## monoclinic CCs3O8V [Cm]
DFT-HSE06 results
high-frequency relative permittivity: 2.59
refractive index n: 1.61
linear birefringence: 0.006
normal-incidence reflectivity from ε∞: 0.054
electronic dipole polarizability: 20.4 Å³ per formula unit

## orthorhombic CaO5Ti2 [Cmcm]
DFT-HSE06 results
high-frequency relative permittivity: 3.21
refractive index n: 1.79
linear birefringence: 0.036
normal-incidence reflectivity from ε∞: 0.081
electronic dipole polarizability: 12.0 Å³ per formula unit

## monoclinic BaF8Fe2 [C2]
DFT-HSE06 results
high-frequency relative permittivity: 2.46
refractive index n: 1.57
linear birefringence: 0.030
normal-incidence reflectivity from ε∞: 0.049
electronic dipole polarizability: 12.0 Å³ per formula unit

## α-ruthenium tetraphosphide
DFT-r2SCAN results
high-frequency relative permittivity: 15.9
lattice contribution to the permittivity ε_latt: 3.88
refractive index n: 3.98
linear birefringence: 0.144
normal-incidence reflectivity from ε∞: 0.358
electronic dipole polarizability: 15.4 Å³ per formula unit

## RbIO3 [R3m]
DFT-HSE06 results
high-frequency relative permittivity: 3.17
refractive index n: 1.78
linear birefringence: 0.129
normal-incidence reflectivity from ε∞: 0.079
electronic dipole polarizability: 9.38 Å³ per formula unit

## triclinic CuFS [P-1]
DFT-HSE06 results
high-frequency relative permittivity: 8.59
refractive index n: 2.93
linear birefringence: 0.925
normal-incidence reflectivity from ε∞: 0.241
electronic dipole polarizability: 7.25 Å³ per formula unit

## triclinic C5H8LiNO4 [P1]
r²SCAN and r²SCAN+rVV10 results
high-frequency relative permittivity: 2.54
lattice contribution to the permittivity ε_latt: 1.83
refractive index n: 1.59
linear birefringence: 0.094
normal-incidence reflectivity from ε∞: 0.052
electronic dipole polarizability: 12.4 Å³ per formula unit

## trigonal GaLaO6Te [P-31c]
DFT-HSE06 results
high-frequency relative permittivity: 3.49
refractive index n: 1.87
linear birefringence: 0.047
normal-incidence reflectivity from ε∞: 0.092
electronic dipole polarizability: 13.1 Å³ per formula unit

## trigonal zinc tetracyanoborate (ZnB2C8N8) [P-3m1]
r²SCAN and r²SCAN+rVV10 results
high-frequency relative permittivity: 2.48
lattice contribution to the permittivity ε_latt: 1.25
refractive index n: 1.57
linear birefringence: 0.012
normal-incidence reflectivity from ε∞: 0.050
electronic dipole polarizability: 22.3 Å³ per formula unit

## orthorhombic Na2O6Si2Zn [Fdd2]
DFT-r2SCAN results
high-frequency relative permittivity: 2.50
lattice contribution to the permittivity ε_latt: 3.36
refractive index n: 1.58
linear birefringence: 0.008
normal-incidence reflectivity from ε∞: 0.051
electronic dipole polarizability: 11.2 Å³ per formula unit

## monoclinic F5FeK2 [C2/m]
DFT-HSE06 results
high-frequency relative permittivity: 2.15
refractive index n: 1.47
linear birefringence: 0.017
normal-incidence reflectivity from ε∞: 0.036
electronic dipole polarizability: 7.89 Å³ per formula unit

## monoclinic As3O9Y [Cc]
DFT-r2SCAN results
high-frequency relative permittivity: 2.77
lattice contribution to the permittivity ε_latt: 3.87
refractive index n: 1.66
linear birefringence: 0.034
normal-incidence reflectivity from ε∞: 0.062
electronic dipole polarizability: 18.7 Å³ per formula unit

## tetragonal BeCd4Se5 [I-4]
r²SCAN and r²SCAN+rVV10 results
high-frequency relative permittivity: 6.37
lattice contribution to the permittivity ε_latt: 3.38
refractive index n: 2.52
linear birefringence: 0.011
normal-incidence reflectivity from ε∞: 0.187
electronic dipole polarizability: 39.2 Å³ per formula unit

## TbAgTe2 [P-421m]
DFT-HSE06 results
high-frequency relative permittivity: 9.28
refractive index n: 3.05
linear birefringence: 0.130
normal-incidence reflectivity from ε∞: 0.256
electronic dipole polarizability: 20.5 Å³ per formula unit

## Mn2TiO6 [P-31m]
r²SCAN+U and HSE06 results
high-frequency relative permittivity: 7.55
lattice contribution to the permittivity ε_latt: 36.0
refractive index n: 2.75
linear birefringence: 0.147
normal-incidence reflectivity from ε∞: 0.218
electronic dipole polarizability: 14.0 Å³ per formula unit

## trigonal S4Se2VW2 [P3m1]
DFT-HSE06 results
high-frequency relative permittivity: 11.7
refractive index n: 3.42
linear birefringence: 1.640
normal-incidence reflectivity from ε∞: 0.299
electronic dipole polarizability: 32.5 Å³ per formula unit